Calculated properties

crystal; space group; system; method; result
monoclinic NaLiCd3O4; Cm; -; PBEsol; E_f -1.22 eV atom⁻¹
hexagonal Sc2Pb; P6_3/mmc; -; SevenNet-l3i5 (machine-learned potential); E_f -0.42 eV atom⁻¹
monoclinic ordered Al0.25Ga0.75P0.5Sb0.5; C2; -; r2SCAN; electron band mass 0.16 m0
delafossite copper indium oxide; R-3m; uniaxial strain ∥ [11-20]: -1.5%; PBEsol; "elastic strain energy 1.280 meV atom⁻¹; stress along the uniaxial loading direction (positive for tension) -2.014 GPa"